Formula & Space group & System & Functional & Remark & Result \\
\hline
trigonal Al$_2$BAs$_3$ & P3m1, trigonal & +1% isotropic strain within the (0001) plane & GGA-PBEsol & - & average volume per atom 20 Å^3/atom \\
trigonal TaZr$_2$S$_6$ & P$\bar{3}$m1, trigonal & - & rVV10 & - & formation energy from the elements -1.5 eV per atom \\
cubic SrMg$_2$In & F$\bar{4}$3m, cubic & - & PET-OMAD-S (machine-learned potential) & - & formation energy from the elements -0.2 eV per atom \\
orthorhombic NiPt$_2$Cu & Pmmm, orthorhombic & - & r²SCAN & - & average volume per atom 13 Å^3/atom \\
cubic TiNb$_2$Mo & Fm$\bar{3}$m, cubic & - & DFT-LDA & without LO-TO splitting & ω$_{max}$(Γ) 242 cm-1 \\
hexagonal RbKNaP & P6$_3$mc, hexagonal & - & GGA-PBEsol & without LO-TO splitting & ω$_{max}$(Γ) 176 cm-1 \\
CsLi₂RhCl₆ & R3̄ & - & vdW-DF3-opt2 & - & formation energy from the elements -1.6 eV per atom \\
WCo4Al3 & I4/mmm & - & GGA-PBEsol & - & mean density of states in a window of roughly ±0.2 eV centred on E$_F$ 0.494 states/eV per atom; spin polarization ratio near the Fermi energy 21.50 %; G$_{VRH}$ 108.0 GPa; Young's modulus (Voigt–Reuss–Hill average) 276.3 GPa; elastic stiffness constant C$_{11}$ 379.4 GPa; elastic stiffness constant C$_{12}$ 90.12 GPa \\
BiSbSeTe2 & P2/m & - & optB88-vdW & - & bulk modulus B 30 GPa \\
monoclinic SnSi$_2$Ge$_2$O$_9$ & C2, monoclinic & - & r²SCAN & - & ε$_s$ 18 \\
orthorhombic HgSnSe & Cmme, orthorhombic & -2% isotropic strain within the (001) plane & HISS+SOC & - & mean density of states in a window of roughly ±0.2 eV centred on E$_F$ 0.109 states/eV per atom \\
hexagonal YFBr$_2$ & P6$_3$/mmc, hexagonal & - & rVV10 & - & formation energy from the elements -2.9 eV per atom \\
tetragonal FeRhSi$_2$ & P4/mmm, tetragonal & - & r²SCAN & - & mean density of states in a window of roughly ±0.2 eV centred on E$_F$ 0.386 states/eV per atom; average v$_F$ 4.609 10⁵ m/s; spin polarization ratio near the Fermi energy 48.74 %; largest single-site spin moment (m$_{max}$) 1.335 μ_B \\
cubic Cu$_2$Ge & Fm$\bar{3}$m, cubic & - & DFT-LDA & - & calculated bandgap energy 0.0 eV \\
tetragonal Mg$_2$PbGeAs$_4$ & I$\bar{4}$, tetragonal & - & r2SCAN0+SOC & - & calculated direct band gap 1.764 eV \\
orthorhombic CuSn$_4$ & Ccce, orthorhombic & - & PET-MAD-S 1.6 (machine-learned potential) & doubtful; without LO-TO splitting & ω$_{max}$(Γ) 158 cm-1 \\
half-Heusler TiCoSb & F-43m & -3% uniaxial strain along [110] & r²SCAN & - & crystallographic density D$_x$ 7.669 g/cc; average nearest-neighbour interatomic distance 2.490 Å; d$_{min}$(Co–first shell) 2.480 Å; maximum distance from Co to its first-shell neighbors 2.569 Å; average Poisson strain 0.895 % \\
tetragonal AlB$_2$N$_3$ & P$\bar{4}$m2, tetragonal & +0.5% isotropic strain within the (001) plane & HSE & - & calculated bandgap energy 3.6 eV \\
tetragonal WRuIr$_2$ & P4/mmm, tetragonal & fixed WRuNi$_2$ cell & HISS & - & calculated bandgap energy 0.0 eV \\
RuAl2 & I4/mmm & - & PET-OMAD-S (machine-learned potential) & - & formation energy from the elements -0.7 eV per atom \\
Rb₂AsBr₅ & I4mm & - & GGA-PBEsol & - & orientationally averaged electronic relative permittivity ε$_r$,∞ 3.610; isotropically averaged refractive index n(λ → ∞) 1.900; birefringence (n$_e$ − n$_o$) -0.211 \\
Cd2HgSSe2 & P3m1 & - & HSE & - & average volume per atom 28 Å^3/atom \\
tetragonal MgCdZn$_2$S$_4$ & I$\bar{4}$2m, tetragonal & uniaxial [110] strain of +1.5% & DD-PBE0 & - & calculated direct band gap 3.479 eV \\
LaIrZn & P-6m2 & +1.6% uniaxial strain along [1-100] & r²SCAN & - & lowest optical phonon frequency at Γ (imaginary shown as negative) 61.34 cm-1 \\